Task: estimate the hybrid DFT (HSE06) result for a 2D sheet of Br3Ge4I5.
Answer: computed band gap 2.8 eV

Q: What does MACE-MPA-0 (machine-learned potential) give for tantalum niobium nitride (TaNb3N4) [Fmm2, #42]?
A: The ΔH_f is -1.1 eV per atom.

Q: What does PET-OMAD-S (machine-learned potential) give for a (0001)-oriented GeSiTa surface [P3_212, #153] (8.9 Å film)?
A: The specific surface energy is 2.0 J m⁻².

Task: estimate the MACE-MPA-0 (machine-learned potential) result for a (10-10)-oriented wurtzite zinc(II) oxide surface [P6_3mc, #186] (5.6 Å film).
Answer: specific surface energy 0.8 J m⁻²